DFT results

Mg6Ag5Au (space group Cmmm, No. 65) | DFT (r2SCAN) (remark: metallic, and in good metals electrons carry most of the heat) | K/G 2.26 | speed of sound (longitudinal) 4.15 km s⁻¹ | transverse elastic wave velocity vt 2.19 km s⁻¹ | Debye velocity 2.44 km s⁻¹ | θ_Debye 278 K | κ_min 0.69 W/(m K)
YRu2Zn20 (space group Fd-3m) | DFT (r2SCAN) (remark: metallic, and in good metals electrons carry most of the heat) | K/G 1.74 | speed of sound (longitudinal) 4.96 km s⁻¹ | transverse elastic wave velocity vt 2.83 km s⁻¹ | Debye velocity 3.15 km s⁻¹ | θ_Debye 379 K | κ_min 0.97 W/(m K)
Ba2LaIrO6 (space group P42/m, No. 84) | DFT (r2SCAN) | K/G 3.34 | speed of sound (longitudinal) 5.00 km s⁻¹ | transverse elastic wave velocity vt 2.31 km s⁻¹ | Debye velocity 2.61 km s⁻¹ | θ_Debye 309 K | κ_min 0.85 W/(m K)
Sc3Pd2AuIn3 (space group P-62m, No. 189) | DFT (r2SCAN) (remark: metallic, and in good metals electrons carry most of the heat) | K/G 2.40 | speed of sound (longitudinal) 4.43 km s⁻¹ | transverse elastic wave velocity vt 2.29 km s⁻¹ | Debye velocity 2.57 km s⁻¹ | θ_Debye 283 K | κ_min 0.69 W/(m K)
CaAu2Al (space group Pnma, No. 62) | DFT (r2SCAN) (remark: metallic, and in good metals electrons carry most of the heat) | K/G 2.68 | speed of sound (longitudinal) 3.54 km s⁻¹ | transverse elastic wave velocity vt 1.77 km s⁻¹ | Debye velocity 1.98 km s⁻¹ | θ_Debye 216 K | κ_min 0.53 W/(m K)
CdSeO3·H2O (space group Pnma, No. 62) | r2SCAN+rVV10 | K/G 2.11 | speed of sound (longitudinal) 3.35 km s⁻¹ | transverse elastic wave velocity vt 1.80 km s⁻¹ | Debye velocity 2.01 km s⁻¹ | θ_Debye 263 K | κ_min 0.75 W/(m K)
TbCoC (space group P42/mmc) | DFT (r2SCAN) (remark: metallic, and in good metals electrons carry most of the heat) | K/G 2.06 | speed of sound (longitudinal) 5.22 km s⁻¹ | transverse elastic wave velocity vt 2.83 km s⁻¹ | Debye velocity 3.16 km s⁻¹ | θ_Debye 378 K | κ_min 0.98 W/(m K)
CaYCu4 (space group Immm, No. 71) | DFT (r2SCAN) (remark: metallic, and in good metals electrons carry most of the heat) | K/G 3.55 | speed of sound (longitudinal) 4.20 km s⁻¹ | transverse elastic wave velocity vt 1.90 km s⁻¹ | Debye velocity 2.14 km s⁻¹ | θ_Debye 240 K | κ_min 0.63 W/(m K)
C8H6N3NaO2 (space group C2/c, No. 15) | r2SCAN+rVV10 | K/G 2.33 | speed of sound (longitudinal) 4.06 km s⁻¹ | transverse elastic wave velocity vt 2.12 km s⁻¹ | Debye velocity 2.37 km s⁻¹ | θ_Debye 329 K | κ_min 1.0 W/(m K)
Cu2Si (space group C2/c, No. 15) | DFT (r2SCAN) (remark: metallic, and in good metals electrons carry most of the heat) | K/G 2.78 | speed of sound (longitudinal) 5.40 km s⁻¹ | transverse elastic wave velocity vt 2.66 km s⁻¹ | Debye velocity 2.99 km s⁻¹ | θ_Debye 389 K | κ_min 1.1 W/(m K)
Y2Pt8P (space group Amm2, No. 38) | DFT (r2SCAN) (remark: metallic, and in good metals electrons carry most of the heat) | K/G 2.87 | speed of sound (longitudinal) 4.18 km s⁻¹ | transverse elastic wave velocity vt 2.04 km s⁻¹ | Debye velocity 2.29 km s⁻¹ | θ_Debye 261 K | κ_min 0.67 W/(m K)
NdMg5Ni (space group Cmcm, No. 63) | DFT (r2SCAN) (remark: metallic, and in good metals electrons carry most of the heat) | K/G 1.93 | speed of sound (longitudinal) 4.84 km s⁻¹ | transverse elastic wave velocity vt 2.68 km s⁻¹ | Debye velocity 2.98 km s⁻¹ | θ_Debye 317 K | κ_min 0.72 W/(m K)
V2FeNiIr2Al2 (space group P-4m2, No. 115) | DFT (r2SCAN) (remark: metallic, and in good metals electrons carry most of the heat) | K/G 3.29 | speed of sound (longitudinal) 5.39 km s⁻¹ | transverse elastic wave velocity vt 2.51 km s⁻¹ | Debye velocity 2.82 km s⁻¹ | θ_Debye 358 K | κ_min 1.0 W/(m K)
V12IrGe3 (space group Pmmm, No. 47) | DFT (r2SCAN) (remark: metallic, and in good metals electrons carry most of the heat) | K/G 2.27 | speed of sound (longitudinal) 6.48 km s⁻¹ | transverse elastic wave velocity vt 3.41 km s⁻¹ | Debye velocity 3.81 km s⁻¹ | θ_Debye 479 K | κ_min 1.3 W/(m K)
Zn2Sn2Sb3As (space group C2, No. 5) | r2SCAN+rVV10 | K/G 1.85 | speed of sound (longitudinal) 4.01 km s⁻¹ | transverse elastic wave velocity vt 2.25 km s⁻¹ | Debye velocity 2.50 km s⁻¹ | θ_Debye 241 K | κ_min 0.50 W/(m K)
Ca6TiO8 (space group Fm-3m, No. 225) | DFT (r2SCAN) | K/G 1.48 | speed of sound (longitudinal) 8.13 km s⁻¹ | transverse elastic wave velocity vt 4.85 km s⁻¹ | Debye velocity 5.36 km s⁻¹ | θ_Debye 664 K | κ_min 1.7 W/(m K)
LaMnN2 (space group Pmmn, No. 59) | DFT (r2SCAN) | K/G 1.75 | speed of sound (longitudinal) 6.48 km s⁻¹ | transverse elastic wave velocity vt 3.69 km s⁻¹ | Debye velocity 4.10 km s⁻¹ | θ_Debye 514 K | κ_min 1.4 W/(m K)
CaScAgIn (space group F-43m, No. 216) | DFT (r2SCAN) (remark: metallic, and in good metals electrons carry most of the heat) | K/G 2.67 | speed of sound (longitudinal) 4.02 km s⁻¹ | transverse elastic wave velocity vt 2.01 km s⁻¹ | Debye velocity 2.25 km s⁻¹ | θ_Debye 233 K | κ_min 0.54 W/(m K)
Yb4OCl6 (space group P63mc, No. 186) | DFT (r2SCAN) | K/G 2.70 | speed of sound (longitudinal) 3.32 km s⁻¹ | transverse elastic wave velocity vt 1.65 km s⁻¹ | Debye velocity 1.86 km s⁻¹ | θ_Debye 197 K | κ_min 0.47 W/(m K)
monoclinic barium carbonate | DFT (r2SCAN) | K/G 2.39 | speed of sound (longitudinal) 4.33 km s⁻¹ | transverse elastic wave velocity vt 2.24 km s⁻¹ | Debye velocity 2.51 km s⁻¹ | θ_Debye 299 K | κ_min 0.78 W/(m K)
Ba2Sr5Sb3O2 (space group I4/mmm, No. 139) | r2SCAN+rVV10 (remark: metallic, and in good metals electrons carry most of the heat) | K/G 1.77 | speed of sound (longitudinal) 3.87 km s⁻¹ | transverse elastic wave velocity vt 2.20 km s⁻¹ | Debye velocity 2.44 km s⁻¹ | θ_Debye 234 K | κ_min 0.47 W/(m K)
Ca2NiPt3Si4 (space group P-4m2, No. 115) | DFT (r2SCAN) (remark: metallic, and in good metals electrons carry most of the heat) | K/G 2.99 | speed of sound (longitudinal) 4.86 km s⁻¹ | transverse elastic wave velocity vt 2.34 km s⁻¹ | Debye velocity 2.63 km s⁻¹ | θ_Debye 305 K | κ_min 0.81 W/(m K)
Ag2Al2SeS3 (space group C2) | DFT (r2SCAN) | K/G 3.43 | speed of sound (longitudinal) 4.69 km s⁻¹ | transverse elastic wave velocity vt 2.15 km s⁻¹ | Debye velocity 2.42 km s⁻¹ | θ_Debye 258 K | κ_min 0.64 W/(m K)
Y4GeAsSe2 (space group P2/m, No. 10) | DFT (r2SCAN) (remark: metallic, and in good metals electrons carry most of the heat) | K/G 1.47 | speed of sound (longitudinal) 5.13 km s⁻¹ | transverse elastic wave velocity vt 3.06 km s⁻¹ | Debye velocity 3.39 km s⁻¹ | θ_Debye 346 K | κ_min 0.74 W/(m K)
BaMg9Al3 (space group C2/m, No. 12) | DFT (r2SCAN) (remark: metallic, and in good metals electrons carry most of the heat) | K/G 1.39 | speed of sound (longitudinal) 5.88 km s⁻¹ | transverse elastic wave velocity vt 3.57 km s⁻¹ | Debye velocity 3.94 km s⁻¹ | θ_Debye 412 K | κ_min 0.89 W/(m K)
spiroffite-type Co2Te3O8 | r2SCAN+U | K/G 1.83 | speed of sound (longitudinal) 4.11 km s⁻¹ | transverse elastic wave velocity vt 2.31 km s⁻¹ | Debye velocity 2.57 km s⁻¹ | θ_Debye 312 K | κ_min 0.81 W/(m K)
Hf4TaC5 (space group R-3m) | DFT (r2SCAN) (remark: metallic, and in good metals electrons carry most of the heat) | K/G 1.26 | speed of sound (longitudinal) 6.46 km s⁻¹ | transverse elastic wave velocity vt 4.01 km s⁻¹ | Debye velocity 4.42 km s⁻¹ | θ_Debye 572 K | κ_min 1.5 W/(m K)
La2Pd3PtGe4 (space group P-4m2, No. 115) | DFT (r2SCAN) (remark: metallic, and in good metals electrons carry most of the heat) | K/G 3.29 | speed of sound (longitudinal) 4.28 km s⁻¹ | transverse elastic wave velocity vt 1.99 km s⁻¹ | Debye velocity 2.24 km s⁻¹ | θ_Debye 248 K | κ_min 0.64 W/(m K)
CuGa5O8 (space group F-43m, No. 216) | DFT (r2SCAN) | K/G 2.91 | speed of sound (longitudinal) 6.65 km s⁻¹ | transverse elastic wave velocity vt 3.23 km s⁻¹ | Debye velocity 3.63 km s⁻¹ | θ_Debye 496 K | κ_min 1.5 W/(m K)
HfMoSn4 (space group I4/mcm, No. 140) | DFT (r2SCAN) (remark: metallic, and in good metals electrons carry most of the heat) | K/G 1.63 | speed of sound (longitudinal) 4.58 km s⁻¹ | transverse elastic wave velocity vt 2.66 km s⁻¹ | Debye velocity 2.95 km s⁻¹ | θ_Debye 310 K | κ_min 0.69 W/(m K)
RbYS2 (space group R-3m) | r2SCAN+rVV10 | K/G 1.60 | speed of sound (longitudinal) 4.93 km s⁻¹ | transverse elastic wave velocity vt 2.88 km s⁻¹ | Debye velocity 3.19 km s⁻¹ | θ_Debye 317 K | κ_min 0.66 W/(m K)
LiVO2(TeO3) (space group P212121, No. 19) | DFT (r2SCAN) | K/G 1.33 | speed of sound (longitudinal) 4.29 km s⁻¹ | transverse elastic wave velocity vt 2.63 km s⁻¹ | Debye velocity 2.90 km s⁻¹ | θ_Debye 370 K | κ_min 0.97 W/(m K)